First-principles data

Calculations on Ba4Zr3PbO12 in Im-3m with r²SCAN+rVV10 yield a computed band gap of 3.0 eV.

With DFT-PBE, we obtain for GaAl5PAs5 in P3m1 (-0.75% biaxial strain in the (0001) plane) a computed band gap of 0.0 eV.

Calculations on Mo3ReS8 in Pmm2 (+1.6% biaxial strain in the (010) plane, other dimensions held) with DFT (LDA) yield a computed band gap of 0.0 eV.

With HSE06@PBE, we obtain for ordered Si0.5Sn0.5 in P63mc, #186 (at 6 GPa) a computed band gap of 1.0 eV.